{"formula": "clean Si(111)-2×2 with adatoms", "case": "reaction Ga(CH3)3(g) → Ga(CH3)2* + CH3* (dissociative adsorption; Ga(CH3)2 goes to the Si rest atom and CH3 to the Si adatom) at an adatom and the nearest rest atom (bare Si and bare Si), slab area 1.54 nm² per cell", "xc": "HSE06-D3(BJ)//r2SCAN+rVV10", "remark": "its k-points omit Γ, so the gap may be too wide", "computed gap of the thin slab with its surface states (before the step) [eV]": 1.11, "highest occupied level of the slab (before the step, relative to vacuum) [eV]": -5.27, "lowest unoccupied level of the slab (before the step, relative to vacuum) [eV]": -4.15, "computed gap of the thin slab with its surface states (at the transition state) [eV]": 1.09, "computed gap of the thin slab with its surface states (with the products adsorbed) [eV]": 1.01}
{"formula": "low-cristobalite SiO2(101) carrying 4.9 single silanol (≡Si–OH) sites per nm²", "case": "etch step (*O)2SnF2 + HF(g) → (*O)SnF3···*OH (HF adding across the Sn-O back bond; once the site has reacted with 1 HF; Sn in place of the reacting Si atom; the site also has a dative bond to *OH), supercell cross-section 1.63 nm²", "xc": "HSE06-D3(BJ)//r2SCAN+rVV10", "computed gap of the thin slab with its surface states (before the step) [eV]": 6.09, "highest occupied level of the slab (before the step, relative to vacuum) [eV]": -9.29, "lowest unoccupied level of the slab (before the step, relative to vacuum) [eV]": -3.20, "computed gap of the thin slab with its surface states (at the transition state) [eV]": 6.37, "computed gap of the thin slab with its surface states (with the products adsorbed) [eV]": 6.63}
{"formula": "β-Si3N4(0001) with a mixed termination of 6.0 NH2 nm⁻² and 6.0 NH nm⁻²", "case": "etch step (*N)2(*NH)SnF + HF(g) + H2O(g) → (*N)2SnF2···*NH2 + H2O(g) (HF adding across the Sn-N back bond (to *NH), with H2O as the proton's relay; Sn in place of the reacting Si atom), supercell cross-section 1.50 nm²", "xc": "HSE06-D3(BJ)//r2SCAN+rVV10", "computed gap of the thin slab with its surface states (before the step) [eV]": 4.31, "highest occupied level of the slab (before the step, relative to vacuum) [eV]": -5.14, "lowest unoccupied level of the slab (before the step, relative to vacuum) [eV]": -0.82, "computed gap of the thin slab with its surface states (at the transition state) [eV]": 4.43, "computed gap of the thin slab with its surface states (after the step, with any gaseous product gone) [eV]": 4.42, "highest occupied level of the slab (after the step, with any gaseous product gone, relative to vacuum) [eV]": -5.31}